Calculated properties

| crystal | case | theory | remark | result |
|---|---|---|---|---|
| fluorine-terminated TiN(111) with fluorine on every site that the next nitrogen layer would occupy | reaction MoOCl4 → MoCl4* + O* (in which further bonds part too), supercell area of 0.93 nm² | optB88-vdW//r²SCAN+rVV10 | r2SCAN+rVV10 missed its lab check on barriers; a structure isn't fully relaxed; includes a rearrangement of the surface; its electronic state is in doubt; other bonds change too; the path was followed in a higher electronic state; the saddle may be that of another motion | activation energy from the adsorbed state 0.36 eV |
| β-Si3N4(0001) with Cl and NH coverages of 6.0 and 6.0 nm⁻² | reaction Ru(dmbd)(CO)3 → Ru(dmbd)(CO)2* + CO (Ru(dmbd)(CO)3 = tricarbonyl(2,3-dimethylbutadiene)ruthenium), supercell area of 1.50 nm² | r²SCAN+rVV10 | this method missed its lab check on barriers | activation energy from the adsorbed state 1.67 eV; TS energy relative to separated reactants 1.20 eV |
| bare W(110) | reaction [C5H7O2]* + WF6 → F* + [C5H7O2]WF5* at a full inhibitor layer of acetylacetone (enol) (bound by Hacac → C5H7O2* + ½ H2; 2.7 per nm²), 1.48 nm² cell | rev-vdW-DF2//r²SCAN+rVV10 | not checked against measurements; the adsorbed precursor is ionized, so this holds only at about one per cell | activation energy from the adsorbed state 1.67 eV |
| amorphous Al2O3 with 7.2 OH/nm² | reaction O-H* + MoCl5 → O-MoCl4* + HCl at a full inhibitor layer of FC6H4NH2 (bound by FC6H4NH2 + OH* → C6H5NF* + H2O; 3.6 per nm²), supercell area of 1.11 nm² | optB88-vdW//r²SCAN+rVV10 | not checked against measurements; from a constrained structure, not a true saddle; one patch of a glass that a learned potential made; the adsorbed precursor is ionized, so this holds only at about one per cell; the slab has a lower form | activation energy from the adsorbed state 1.64 eV |
| hydroxylated (-111) surface of monoclinic HfO2 with terminal and bridging OH coverages of 2.3 and 2.3 nm⁻², respectively | reaction O-H* + Ru(dmbd)(CO)3 → O-Ru(CO)3(dmbd·H)* (Ru(dmbd)(CO)3 = tricarbonyl(2,3-dimethylbutadiene)ruthenium), supercell area of 1.31 nm² | r²SCAN+rVV10 | this method missed its lab check on barriers; a lower path may exist | activation energy from the adsorbed state 1.87 eV; TS energy relative to separated reactants 0.73 eV |
| α-cristobalite SiO2(101) with 4.9 NH2 per nm² | reaction N-H* + Hf(MeCp)2Me(OMe) → N-Hf(MeCp)2(OMe)* + CH4 (Hf(MeCp)2Me(OMe) = methoxo(methyl)bis(methylcyclopentadienyl)hafnium), 1.63 nm² cell | ωB97M-V//r²SCAN+rVV10 | r2SCAN+rVV10 missed its lab check on barriers; the slab has a lower form; the surface is metastable, as it has a lower form | activation energy from the adsorbed state 1.50 eV; TS energy relative to separated reactants 0.45 eV |
| bare Cu(111) | reaction C2H5S2* → C2H5S* + S* at a full inhibitor layer of 1,2-ethanedithiol (bound by ethanedithiol → C2H5S2* + ½ H2; 6.1 per nm²), 1.48 nm² cell | optB88-vdW//r²SCAN+rVV10 | r2SCAN+rVV10 missed its lab check on layers' densities and losses; a surface atom is also pulled from its site | ΔE‡ 0.99 eV |
| bare Ru(0001) | reaction C7H18NSi* + H2 → SiMe3(NEt2) + H* at a full inhibitor layer of (diethylamino)trimethylsilane (bound by SiMe3(NEt2) → SiC7H18N* + ½ H2; 1.9 per nm²), 1.57 nm² cell | optB88-vdW//r²SCAN+rVV10 | r2SCAN+rVV10 missed its lab check on layers' densities and losses; includes a rearrangement of the surface; the adsorbed molecule has a nearly broken bond; the saddle covers only part of the step | activation energy from the adsorbed state 0.12 eV |
| Si0.5Ge0.5(100)-(2×1), with one H on each dimer atom | reaction GeCl4 → GeCl3* + Cl* (opening one of the surface's Si-Ge bonds), 1.22 nm² cell | rev-vdW-DF2//r²SCAN+rVV10 | r2SCAN+rVV10 missed its lab check on barriers; a lower path may exist; one random arrangement of the alloy; other bonds change too | activation energy from the adsorbed state 1.24 eV; TS energy relative to separated reactants 0.92 eV |
| bare C54-TiSi2(001) | reaction C4H9S* + H2 → BuSH + H* at a full inhibitor layer of butanethiol (bound by BuSH → C4H9S* + H*; 5.1 per nm²), 1.57 nm² cell | optB88-vdW//r²SCAN+rVV10 | r2SCAN+rVV10 missed its lab check on layers' densities and losses; a higher saddle may lie on the way; the slab has a lower form | activation energy from the adsorbed state 0.84 eV; TS energy relative to separated reactants 0.78 eV |
| Si(110):H with one Si–H bond per top-layer atom | reaction Si-H* + HfCl4 → Si-Cl* + HfHCl3, supercell area of 1.25 nm² | ωB97M-V//r²SCAN+rVV10 | r2SCAN+rVV10 missed its lab check on barriers | activation energy from the adsorbed state 1.50 eV; TS energy relative to separated reactants 1.04 eV |
| amorphous InGaZnO4 with 6.9 OH/nm² | reaction O-H* + MoF6 → O-MoF5* + HF (with that O pulled off the surface in the product's settled form), supercell area of 1.16 nm² | ωB97M-V//r²SCAN+rVV10 | r2SCAN+rVV10 missed its lab check on barriers; a lower, reacted state exists; includes a rearrangement of the surface; one patch of a glass that a learned potential made; other bonds change too; the slab has a lower form | activation energy from the adsorbed state 1.14 eV |
| wurtzite CoO(0001) with 5.7 bridging OH per nm² (a model of cobalt's native oxide) | reaction O-H* + Ru(cymene)(chd) → O-Ru(cymene)(chd·H)* (Ru(cymene)(chd) = (1,3-cyclohexadiene)(p-cymene)ruthenium), 1.40 nm² cell | r²SCAN+rVV10 | this method missed its lab check on barriers; a lower path may exist | activation energy from the adsorbed state 1.24 eV; TS energy relative to separated reactants -0.02 eV |
| bare Co(0001) | reaction HfCpCl3 → Hf(C5H5)Cl2* + Cl* (HfCpCl3 = trichloro(cyclopentadienyl)hafnium), 0.84 nm² cell | r²SCAN+rVV10 | this method missed its lab check on barriers | activation energy from the adsorbed state 0.16 eV; TS energy relative to separated reactants -2.02 eV |
| Cu2O(100) with 5.6 bridging OH per nm² (a model of copper's native oxide), carrying the product of MoCp2H2 → MoH(C5H5)2* + H* | reaction MoH(C5H5)2* + H2 → MoH2(C5H5)* + CpH, 1.43 nm² cell | HSE06-D3(BJ)//r²SCAN+rVV10 | not checked against measurements | activation energy from the adsorbed state 2.10 eV; TS energy relative to separated reactants 1.98 eV; energy of the adsorbed products relative to the separated reactants 0.55 eV; ΔE_rxn (separated reactants → separated products) 1.50 eV; energy required to desorb the gaseous product 0.96 eV |
| bare WC(0001), ending in W | reaction Ru(dmbd)(CO)3 → C9H9O3Ru* + H* (by C-H scission; Ru(dmbd)(CO)3 = tricarbonyl(2,3-dimethylbutadiene)ruthenium), 0.88 nm² cell | RPBE//r²SCAN+rVV10 | r2SCAN+rVV10 missed its lab check on barriers; a lower path may exist; crowded by its periodic images | activation energy from the adsorbed state 1.13 eV; TS energy relative to separated reactants -1.35 eV |
| rutile SnO2(110) bearing 4.7 on-top (terminal) OH and 4.7 bridging OH per square nanometre | reaction O-H* + Ru(tmm)(CO)3 → O-Ru(CO)3(tmm·H)* (Ru(tmm)(CO)3 = tricarbonyl(trimethylenemethane)ruthenium), supercell area of 1.29 nm² | ωB97M-V//r²SCAN+rVV10 | r2SCAN+rVV10 missed its lab check on barriers; a lower path may exist; other bonds change too; sensitive to the slab's thickness | activation energy from the adsorbed state 1.17 eV; TS energy relative to separated reactants 0.60 eV |
| bare cubic TaN(100), distorted | reaction RuCpEt(CO)2 → Ru(C5H5)(CO)2* + Et* (RuCpEt(CO)2 = dicarbonyl(cyclopentadienyl)(ethyl)ruthenium), 1.54 nm² cell | RPBE//r²SCAN+rVV10 | r2SCAN+rVV10 missed its lab check on barriers; a structure isn't fully relaxed; its electronic state is in doubt; the ideal slab's distortion is peculiar to this cell | activation energy from the adsorbed state 0.71 eV; TS energy relative to separated reactants 0.18 eV |
| AlN(0001), with NH2 on three in four of the top Al atoms and NH3 on the rest, carrying the product of Mo(C6H6)2 → Mo(C6H6)* + C6H6 | reaction Mo(C6H6)* + H2 → Mo(H2)* + C6H6 (with the co-reactant's H-H bond parted), 1.00 nm² cell | rev-vdW-DF2//r²SCAN+rVV10 | not checked against measurements; a lower path may exist; from a constrained structure, not a true saddle; its electronic state is in doubt; the polar slab has an unscreened field; the precursor's own reaction is doubtful | activation energy from the adsorbed state 1.71 eV; TS energy relative to separated reactants 1.66 eV |
| clean (110) surface of molybdenum | reaction CoCp2 → C10H9Co* + H* (by C-H scission; CoCp2 = bis(cyclopentadienyl)cobalt), supercell area of 1.12 nm² | optB88-vdW//r²SCAN+rVV10 | r2SCAN+rVV10 missed its lab check on barriers; crowded by its periodic images; the adsorbed molecule has a nearly broken bond | activation energy from the adsorbed state 0.55 eV |